DFT results

| Compound | Symmetry | Case | Functional | Result |
|---|---|---|---|---|
| SrCuInSe3 | Cmcm | - | r²SCAN | electron band mass 0.13 mₑ |
| IrPdSi2 | Pmc21 | (010) surface, 18.2 Å film | r2SCAN+SOC | work function Φ 4.32 eV |